Au₂Ti (space group I4/mmm, tetragonal)
functional: MS1
computed bandgap: 0.00 eV

Ce₆IrO₁₂ (space group R3̄, rhombohedral)
functional: HSE06
computed bandgap: 0.00 eV

HgMgSe₄Zn₂ (space group P3m1, trigonal)
functional: GGA-PBEsol
computed bandgap: 0.39 eV

Cs4Br3I (space group Cmmm)
functional: HSE06
computed bandgap: 5.01 eV

KLiTe (space group P6̄m2, hexagonal)
functional: GGA-PBEsol
computed bandgap: 2.08 eV

AlBGa₂N₄ (space group R3m, rhombohedral)
functional: AM05
computed bandgap: 2.86 eV

MoRh₃Ru₃Ta (space group P6̄m2, hexagonal)
functional: BLYP
computed bandgap: 0.00 eV

Cd3SnSe4 (space group I-42m), +1% uniaxial strain along [100]
functional: HSE06
computed bandgap: 1.58 eV

Ca₂PdSe (space group R3̄m, rhombohedral)
functional: r²SCAN
computed bandgap: 0.58 eV

AsZr₂ (space group I4/mmm, tetragonal)
functional: GGA-PBEsol
computed bandgap: 0.00 eV

AlTi₂ (space group P6̄2m, hexagonal)
functional: GGA-PBEsol
computed bandgap: 0.00 eV

As₂SnTe₄ (space group R3̄m, rhombohedral)
functional: HSE06
computed bandgap: 0.44 eV

Sn2ZrS3Te3 (space group P3m1)
functional: LDA (VWN)
computed bandgap: 0.00 eV

In₂O₆SiZn (space group R3, rhombohedral)
functional: WC
computed bandgap: 1.72 eV

silver plumbite (Ag₂PbO₂) (space group C2/c, monoclinic), -1.2% (010) biaxial strain
functional: HSE06
computed bandgap: 2.23 eV

RaSeSrTe (space group R3m, rhombohedral), fixed BaSrSeTe cell
functional: HSE06
computed bandgap: 2.49 eV

AsB₃PSb (space group P3m1, trigonal)
functional: sX-LDA
computed bandgap: 0.75 eV

NbInO2 (space group R-3m), on the lattice of VInO2
functional: HSE06
computed bandgap: 0.00 eV

Al₂InN₄Sc (space group P2/m, monoclinic), +1% (001) biaxial strain
functional: M06
computed bandgap: 3.82 eV

AuCs₃K₂Sb₂ (space group R3̄m, rhombohedral), -1.2% (0001) biaxial strain
functional: HSE06
computed bandgap: 1.72 eV

GeS₃Se₃Zr₂ (space group P3m1, trigonal), +0.75% (101̄0) biaxial strain
functional: LDA
computed bandgap: 0.00 eV

GaKMg₂S₄ (space group I4̄2m, tetragonal)
functional: PBE0
computed bandgap: 4.50 eV

In2Ga3NAs4 (space group R3m), +1% biaxial strain in the (0001) plane
functional: AM05
computed bandgap: 0.00 eV

copper thiogallate (CuGaS₂) (space group R3̄m, rhombohedral)
functional: HSE06
computed bandgap: 1.61 eV
expt.: CuGaS2 (chalcopyrite, I-42d): band gap 2.38 eV (298 K)

Mg₄S₃Te (space group P4̄3m, cubic)
functional: HSE06
computed bandgap: 2.90 eV

GaHfRh₆ (space group P4/mmm, tetragonal)
functional: r²SCAN
computed bandgap: 0.00 eV

WMoIrCo (space group Pmmm), +2.4% biaxial strain in the (001) plane, other dimensions held
functional: LDA
computed bandgap: 0.00 eV

Ba₄ISbTe₂ (space group I4/mmm, tetragonal), fixed Ba₄SbTe₂Br cell
functional: HSE06
computed bandgap: 1.12 eV

SrBiS2Cl (space group C2/m), on the lattice of CaBiS2Cl
functional: r²SCAN
computed bandgap: 2.32 eV

O₆Ra₂SnZr (space group Fm3̄m, cubic), -1% (001) biaxial strain
functional: LC-ωPBE
computed bandgap: 11.38 eV

HfMoSn (space group I4/mmm, tetragonal)
functional: GGA-PBEsol
computed bandgap: 0.00 eV

BaGa₂S₂Se₂ (space group Cccm, orthorhombic)
functional: PBEsol0
computed bandgap: 3.87 eV